[r²SCAN] monoclinic HfO2 [P21/c], copper-on-hafnium substitution, overall spin moment 1 μB when the defect charge is 0, 2 μB when it is -1, metastable arrangement when it is 0 (remark: the same atoms are lower as another defect; may be a broken-symmetry spin state; the spin is unsure; from an extrapolated curve; such values missed their lab check): relaxation energy (charge 0, from the geometry of charge -1) = 0.63 eV, Huang Rhys factor (charge 0, from the geometry of charge -1) = 20